{"compound": "orthorhombic LaScO3", "space_group": "Pnma", "system": "(001) surface, 11.3 Å film", "method": "DFT (PBE)", "ionization energy [eV]": 5.49}
{"compound": "Ga3As2Sb(11-20)", "space_group": "P3m1", "system": "8.2 Å film", "method": "vdW-DF-cx", "ionization energy [eV]": 4.85}
{"compound": "MgCdI4", "system": "sheet", "method": "PW91", "ionization energy [eV]": 6.30}
{"compound": "wurtzite AlN", "space_group": "P63mc", "system": "(11-20) surface, 9.4 Å film", "method": "LAK", "ionization energy [eV]": 6.11, "experiment": "AlN (P63mc): ionisation energy 9.5 eV (air-exposed epitaxial film, unchanged after sputter and anneal, synchrotron ARUPS)"}
{"compound": "Sn3GeSSe7", "space_group": "Pm", "system": "sheet, 2 layers", "method": "MS2", "remark": "doubtful", "ionization energy [eV]": 6.09}
{"compound": "reidite (ZrSiO4)", "space_group": "I41/a", "system": "(001) surface, 10.6 Å film", "method": "DFT-LDA", "ionization energy [eV]": 7.73}
{"compound": "bulk Janus 3R-MoSSe", "system": "sheet, 3 layers", "method": "HSE06@PBE", "remark": "doubtful", "ionization energy [eV]": 6.00}
{"compound": "zinc-blende SiGe(110)", "space_group": "F-43m", "system": "9.9 Å film, hydrogen-capped", "method": "SCAN", "ionization energy [eV]": 4.76}
{"compound": "Zr2N2ClBr", "space_group": "R3m", "system": "sheet, 1 layer", "method": "PBE+D3(BJ)", "remark": "doubtful", "ionization energy [eV]": 6.61}
{"compound": "AlBP2(11-20)", "space_group": "P3m1", "system": "3.5 Å film", "method": "DFT (PBE)", "ionization energy [eV]": 5.55}
{"compound": "2H-silicon carbide(10-10)", "space_group": "P63mc", "system": "10.7 Å film, hydrogen-capped", "method": "HSE06@PBE", "ionization energy [eV]": 5.53}
{"compound": "Cd5S2Se2Te(100)", "space_group": "I-4m2", "system": "4.3 Å film", "method": "DFT (PBE)", "ionization energy [eV]": 5.36}
{"compound": "titanium orthosilicate (TiSiO4)", "space_group": "Cmmm", "system": "(100) face, 12.6 Å film", "method": "PBEsol+U", "ionization energy [eV]": 7.71}
{"compound": "thallium bismuth telluride (TlBiTe2)", "space_group": "R-3m", "system": "(10-10) face, 7.9 Å film", "method": "WC", "ionization energy [eV]": 4.52}
{"compound": "AlBN2", "system": "(11-20) film, about 7 Å thick ({110} on the underlying cubic axes)", "method": "optB88-vdW", "ionization energy [eV]": 5.10}
{"compound": "hafnium silicate (HfSiO4)", "space_group": "Cmmm", "system": "(010) face, 9.8 Å film", "method": "DFT-LDA", "ionization energy [eV]": 7.09}
{"compound": "AgO4I(110)", "space_group": "I-42m", "system": "3.7 Å film", "method": "DFT (PBE)", "ionization energy [eV]": 7.14}
{"compound": "BiSb3Te4Se2", "system": "sheet", "method": "DFT (PBE)", "remark": "doubtful", "ionization energy [eV]": 5.12}
{"compound": "ScInN2(110)", "space_group": "P4/mmm", "system": "4.5 Å film", "method": "DFT-LDA", "ionization energy [eV]": 4.08}
{"compound": "claudetite I (arsenic trioxide)", "system": "sheet, 1 layer", "method": "r2SCAN+rVV10", "ionization energy [eV]": 6.38}
{"compound": "B1 barium selenide(001)", "system": "13.3 Å film", "method": "r2SCAN+D3(BJ)", "ionization energy [eV]": 4.40, "experiment": "BaSe (cubic, Fm-3m): ionisation energy 4.7 eV (298 K, photoelectric threshold)"}
{"compound": "CuPt-ordered Ga2PAs(11-20)", "system": "5.9 Å film", "method": "HSE06@PBE", "ionization energy [eV]": 5.59}
{"compound": "Na2MgSn(10-10)", "space_group": "P63/mmc", "system": "4.3 Å film", "method": "DFT (PBEsol)", "ionization energy [eV]": 2.65}
{"compound": "magnesium metasilicate (MgSiO3)", "space_group": "C2/m", "system": "(100) face, 15.6 Å film", "method": "DFT (PBE)", "ionization energy [eV]": 6.55}
{"compound": "CrMn2O6", "system": "sheet", "method": "HSE06 hybrid DFT", "ionization energy [eV]": 9.25}
{"compound": "zinc silicon nitride (ZnSiN2)", "space_group": "R-3m", "system": "(11-20) face, 8.5 Å film", "method": "HSE06@PBE", "ionization energy [eV]": 6.18}
{"compound": "ScAlN2(110)", "space_group": "P4/mmm", "system": "8.6 Å film", "method": "DFT (PBE)", "ionization energy [eV]": 3.65}
{"compound": "TaVO5", "space_group": "P21/m", "system": "sheet, 2 layers", "method": "DFT (PBEsol)", "ionization energy [eV]": 8.55}
{"compound": "rutile hafnium oxide(001)", "system": "6.4 Å film", "method": "r2SCAN meta-GGA", "ionization energy [eV]": 6.74}
{"compound": "HfSSe", "space_group": "P3m1", "system": "sheet, 4 layers", "method": "PBE+D3(BJ)", "remark": "doubtful", "ionization energy [eV]": 5.73}
{"compound": "MnP2GeSe6", "system": "neutral germanium antisite on the phosphorus site in a sheet, 30-atom cell", "method": "HSE06 hybrid DFT", "ionization energy [eV]": 5.87}
{"compound": "InAl2Sb3(010)", "space_group": "Imm2", "system": "6.7 Å film", "method": "DFT (PBE)", "ionization energy [eV]": 4.75}